Calculated properties

vdW-DF2 run on rhombohedral NiAuAl2 (R3m) (remark: without LO-TO splitting) finished: highest optical phonon frequency at Γ = 311 cm^-1
HSE06 run on trigonal MgHgZn2Te4 (P3m1), -3% biaxial strain in the (0001) plane, other dimensions held (remark: without LO-TO splitting) finished: highest optical phonon frequency at Γ = 296 cm^-1
PBEsol run on monoclinic Cs4SiGeS6 (Cm), at 8 GPa (remark: without LO-TO splitting) finished: highest optical phonon frequency at Γ = 605 cm^-1
PBEsol run on rhombohedral Hf2InN (R-3m) (remark: doubtful: two programs disagree under PBEsol; without LO-TO splitting) finished: highest optical phonon frequency at Γ = 541 cm^-1
MACE-MPA-0 (machine-learned potential) run on monoclinic CaTaNbO6 (Cm) (remark: without LO-TO splitting) finished: highest optical phonon frequency at Γ = 812 cm^-1
SevenNet-0 (machine-learned potential) run on tetragonal ScAl2N3 (I-4m2) (remark: without LO-TO splitting) finished: highest optical phonon frequency at Γ = 720 cm^-1
PBEsol run on orthorhombic In2SnTeO8 (Cmmm), at 2 GPa (remark: without LO-TO splitting) finished: highest optical phonon frequency at Γ = 742 cm^-1
PBEsol run on RuPt2 (P-3m1) (remark: without LO-TO splitting) finished: highest optical phonon frequency at Γ = 212 cm^-1
Stillinger-Weber (force field) run on orthorhombic CdHg3Te4 (Amm2), +1.8% shear strain between [001] and [100] (remark: without LO-TO splitting) finished: highest optical phonon frequency at Γ = 192 cm^-1
PBEsol run on tetragonal YZnSn2 (P4/nmm), +1% biaxial strain in the (001) plane, other dimensions held (remark: without LO-TO splitting) finished: highest optical phonon frequency at Γ = 178 cm^-1
PBEsol run on rhombohedral Ti2Pd2GeSi (R3m) (remark: without LO-TO splitting) finished: highest optical phonon frequency at Γ = 319 cm^-1
r2SCAN run on triclinic CdInAlSe3Te (P1), +1.2% uniaxial strain along [100] (remark: without LO-TO splitting) finished: highest optical phonon frequency at Γ = 354 cm^-1
LDA run on cubic HfRhIrSn (F-43m) (remark: without LO-TO splitting) finished: highest optical phonon frequency at Γ = 167 cm^-1
r2SCAN run on orthorhombic HfGe2 (Cmcm), +0.75% biaxial strain in the (001) plane (remark: without LO-TO splitting) finished: highest optical phonon frequency at Γ = 236 cm^-1